Simulation summary

Within DFT (r2SCAN), an O atom (bonded to 3 Ga; 3.81 Å from the defect) at interstitial H (charge +1; as a hydroxyl; nearest metals Ga at 2.4 Å, Ga at 2.4 Å, Zn at 2.6 Å, Zn at 2.7 Å and In at 2.8 Å) in amorphous In-Ga-Zn oxide (In:Ga:Zn = 1:2:1) (remark: not checked against measurements; a learned potential made the glass; without the cell's charged background, about 0.2 eV higher per unit of positive charge; with the core hole its sign may differ) is found to have an O 1s binding energy shift in the initial-state approximation, relative to the O mean in the pristine film of 0.53 eV and an O 1s binding energy shift without final-state effects, relative to the same atom in the absence of the defect of 0.25 eV.
Within CCSD(T)//ωB97X-D3(BJ), gaseous CuCl2 (name: copper dichloride) is found to have an adiabatic electron affinity (AEA) of 4.38 eV.
Within B3LYP-D4/C-PCM, the second transition state in the aqueous cleavage of the Si-O bond of Si(CH=CH2)(CH3)2-OSiH3 (a cluster model of a silylated oxide or low-k film) by HF2⁻ (3 further explicit waters, etchant at 1 mol/L, associative path; at this point: Si-O breaks and H transfer) is found to have a Si–O(leaving group) distance of 2.084 angstrom and an imaginary frequency magnitude of 116 cm^-1.
Within LAK on r²SCAN geometries, a Zn atom (bonded to 4 O; 3.51 Å from the defect) at an O vacancy holding two H (charge 0; as two H on metals; the missing O was bonded to 3 In and 1 Zn; nearest metals In at 1.7 Å, Zn at 2.3 Å, In at 2.4 Å, In at 2.7 Å and In at 3.6 Å) in a-In-Zn-O (cation ratio In:Zn = 1:3) (remark: such values missed their lab check; a learned potential made the glass) is found to have a zinc-67 quadrupolar coupling C_Q of -12.6 MHz.
Within PBEsol at r²SCAN's lattice, P on Si's site next to a vacancy of Hf in HfSiO4 [I41/amd] (charge -3, C2v symmetry, local vibrational mode: the highest of 2) (remark: its lab check passed, but had no case like this) is found to have a harmonic vibrational frequency of 1188 cm^-1.
Within PBE0-D3(BJ)/SMD//B3LYP-D4, the cleavage of the Si-N bond of Si(NH₂)₃-N(SiH₃)₂, a silicon nitride model cluster, by H₂O with acetic acid assistance in water (3 further explicit waters, etchant at 1 mol/L, associative path) (remark: this method missed its lab check; in ωB97M-V/SMD it lies below a neighboring minimum, so is no barrier from that side) is found to have a ΔG‡(TS2, H transfer) measured from the separated reactants at 25 °C of -11.3 kJ/mol.
The etch step HCl(g) → Cl (on 1 Zr) + H (on 1 O) (HCl splitting its H-Cl bond, starting over Zr and O) on fluorinated monoclinic ZrO2(001), with 7.5 bridging F per nm² (1.07 nm² cell) was studied in RPBE//r²SCAN+rVV10 (remark: not checked against measurements), where its binding energy of the reactant to the surface (negative if bound) equals -0.05 eV and its energy of the product state with respect to the non-interacting reactants equals -0.47 eV.
Within hybrid DFT (HSE06), the fluorine-hydrogen pair (F_O–Hᵢ) in zircon-type ZrSiO₄ (charge +1, spin 1/2, about C1 symmetry, nucleus: Zr with 7 O at 2.12 to 2.49 Å and 1 F at 2.35 Å, with the most spin) (remark: hardly checked against measurements for such a metal; this charge is never the stable one; the orbital term is left out, and may be large; the isotropic part lacks core polarization) is found to have a b(⁹¹Zr) (axial hf coupling, A∥ = a + 2b) of 27.4 MHz.
Within DFT (r2SCAN), an O atom (bonded to 3 In; 3.49 Å from the defect) at interstitial H (charge +1; as a hydroxyl; nearest metals In at 2.7 Å, In at 2.7 Å, In at 2.7 Å, In at 3.2 Å and In at 3.8 Å) in amorphous In₂O₃ (remark: such values missed their lab check; a learned potential made the glass; the structure isn't a minimum in HSE06) is found to have a C_Q(¹⁷O) of 6.36 MHz and a quadrupolar asymmetry parameter ηQ of 0.18.
An ordered alloy with N on 1 of 16 Si sites in Si [Fd-3m] (neutral Si15N cell of symmetry R3m, in shear on (111) along [11-2], other stresses relaxed) was studied in DFT (r2SCAN) (remark: not checked against measurements; the structure may change to another form before the highest stress; the cell distorts with no load, and only one orientation of that was followed; earlier instabilities weren't tested), where its γ_eng at τ_peak equals 34.1 % and its relative change in theoretical shear strength compared with the undoped material equals -38.0 %.
Within r²SCAN+rVV10, a single Cu adatom on monolayer h-BN under 1.5% of biaxial tension is found to have a d_min(adatom–N) at the lowest-energy adsorption site of 2.09 angstrom, a had at the global-minimum site (zero at the clean surface's outermost atom) of 2.13 angstrom, a net atomic charge from Bader analysis at the most stable site of 0.01 e and an abs(μ_spin) on the adatom (Hirshfeld, lowest site) of 0.82 μB.
Within rev-vdW-DF2, an ordered monolayer of the phosphonic acid C8H19O3P (R-PO(OH)2 → RPO3H* + ½ H2, R = octyl) on clean Rh(111) (4.6 molecules per nm², 2 per cell) (remark: this kind of calculation missed its lab check; such tilts were far too large) is found to have an average angle between the molecular tails and the surface normal of 35 deg.